DFT results

1. Ru(0001) (clean surface), reaction Co(CO)3(NO) → Co(CO)3* + NO* at a full inhibitor layer of (dimethylamino)trimethylsilane (bound by SiMe3(NMe2) → SiC5H14N* + ½ H2; 1.9 per nm²), 1.57 nm² cell: rev-vdW-DF2//r2SCAN+rVV10 (remark: not checked against measurements; the inhibitors move aside, over an unknown barrier) reaction energy (from the separated reactants to the adsorbed products) -3.04 eV
2. Cu(111) (clean surface), bis(cyclopentadienyl)dimethylhafnium adsorbed on a full inhibitor layer of pyridine (bound by pyridine → C5H4N* + ½ H2; 4.7 per nm²), 1.48 nm² cell: transition-state theory on optB88-vdW//r2SCAN+rVV10 (remark: not checked against measurements; with estimated vibrations) Arrhenius activation energy of molecular desorption (250 °C) 0.66 eV, log10 of the rate constant of molecular desorption in s⁻¹ (150 °C) 9.9, log10 of the rate constant of molecular desorption in s⁻¹ (250 °C) 11.5, log10 of the rate constant of molecular desorption in s⁻¹ (350 °C) 12.5
3. a-HfO₂ slab with 6.7 surface OH per nm², reaction [C7H17NO2Si]H* + Hf(NMe2)4 → [C7H17NO2Si]Hf(NMe2)3* + HNMe2 (Hf(NMe2)4 = tetrakis(dimethylamido)hafnium) at a full inhibitor layer of (3-aminopropyl)triethoxysilane (bound by APTES + H* → SiC7H18NO2* + C2H6O; 1.7 per nm²), less one molecule per cell,, 1.19 nm² cell, gas at 10 Pa: transition-state theory on rev-vdW-DF2//r2SCAN+rVV10 (remark: not checked against measurements; one patch of a glass that a learned potential made; the reference layer relaxed to a lower form; with estimated vibrations) log10 of the rate constant of the reaction from the adsorbed state in s⁻¹ (250 °C) -3.0
4. TiN(100) (clean surface), reaction Co(CO)3(NO) → O* + C3CoNO3* at a full inhibitor layer of aniline (bound by aniline → C6H6N* + ½ H2; 4.5 per nm²), less one molecule per cell,, 1.78 nm² cell, gas at 10 Pa: transition-state theory on optB88-vdW//r2SCAN+rVV10 (remark: not checked against measurements; from a constrained structure, not a true saddle; the top may be a constrained point on the way into the layer; with estimated vibrations) Arrhenius activation energy of the reaction from the adsorbed state (250 °C) 0.04 eV, log10 of the rate constant of the reaction from the adsorbed state in s⁻¹ (250 °C) 10.6, log10 of the reverse rate constant in s⁻¹ (250 °C) 2.1, log10 of the reaction probability per collision (250 °C) -3.6
5. methylated a-SiO₂ slab modeling SiOCH, bearing 2.8 Si-CH₃ groups and 1.4 OH groups per nm², reaction Ru(tmm)(CO)3 → Ru(tmm)(CO)2* + CO (Ru(tmm)(CO)3 = tricarbonyl(trimethylenemethane)ruthenium) at a full inhibitor layer of (tert-butyl)(dimethylamino)dimethylsilane (bound by SiMe2(tBu)(NMe2) + H* → SiC6H15* + C2H7N; 0.7 per nm²), 1.45 nm² cell: optB88-vdW//r2SCAN+rVV10 (remark: not checked against measurements; one patch of a glass that a learned potential made; the slab may have a lower form) reaction energy (from the separated reactants to the separated products) 1.09 eV
6. W(110) (clean surface), reaction SiH2(NEt2)2 → SiH(NEt2)2* + H* (SiH2(NEt2)2 = bis(diethylamino)silane) at a full inhibitor layer of aniline (bound by aniline → C6H6N* + ½ H2; 2.7 per nm²), 1.48 nm² cell: r2SCAN+rVV10 (remark: not checked against measurements) reaction energy (from the separated reactants to the adsorbed products) -0.78 eV
7. amorphous Si₃N₄ with 4.3×10¹⁴ cm⁻² NH₂ and 4.3×10¹⁴ cm⁻² NH, reaction C9H22NO3Si* → C9H20O3Si + NH2* at a full inhibitor layer of (3-aminopropyl)triethoxysilane (bound by APTES → SiC9H22NO3* + H*; 1.7 per nm²), 1.16 nm² cell: transition-state theory on optB88-vdW//r2SCAN+rVV10 (remark: r2SCAN+rVV10 missed its lab check on layers' densities and losses; its edge-sharing tetrahedra may be unusually reactive; one patch of a glass that a learned potential made; the slab has a lower form) log10 of the net rate per site in s⁻¹, ignoring competing reactions (150 °C) -19.4, log10 of the net rate per site in s⁻¹, ignoring competing reactions (250 °C) -13.3, log10 of the net rate per site in s⁻¹, ignoring competing reactions (350 °C) -9.2, log10 of the net rate per site in s⁻¹, ignoring competing reactions (450 °C) -6.2